Simulation summary

formula & space group & case & theory & remark & result \\
\hline
cubic GaAs & - & complex formed by Ga-site Sn and As-site Se, charge 0, atom: Sn with 3 As at 2.68 to 2.69 Å and 1 Se at 3.17 Å, part of the defect & r²SCAN & - & QTAIM atomic charge of Sn in the ground state 0.62 e \\
AuAl2 & Fm-3m & vacancy-assisted Sn migration, substituting for Al, as a complex with a vacant Al site & r²SCAN & - & Bader charge on Sn at the saddle point 0.47 e; m_Sn at the TS 0 μ_B; relaxation volume at the saddle point 8.8 Å3; shortest Sn-Au interatomic distance at the saddle point 2.68 Å; shortest Sn-Al interatomic distance at the saddle point 3.05 Å \\
OsAl & Pm-3m & vacancy-assisted Sn migration, substituting for Al, as a complex with a vacant Al site & r²SCAN & in the lowest pair an atom of Os has filled the Al vacancy and left its own site empty & tin Bader net charge in the minimum-energy state 0.69 e; magnetic moment of Sn in the lowest-energy state 0 μ_B; ΔV_rel (ground state) 5.1 Å3; minimum Sn-Os distance in the ground state 2.63 Å; minimum Sn-Al distance in the ground state 2.93 Å \\